Calculated properties

SOGGA11 run on orthorhombic Ge1 Si2 Sn1 in Pmm2, no. 25 finished: calculated band gap Eg = 0.00 eV
HSE06 run on tetragonal copper monoxide (CuO) in P4_2/mmc, no. 131, -0.8% [100] uniaxial strain finished: calculated band gap Eg = 0.00 eV
N12-SX run on tetragonal H4 Pt1 Sr2 in I4/mmm, no. 139, +2% biaxial strain parallel to (001) finished: calculated band gap Eg = 1.34 eV
BLYP run on tetragonal Ca1 Cr1 Mn1 P2 in I-4m2, no. 119, -3% biaxial strain parallel to (100) finished: calculated band gap Eg = 0.00 eV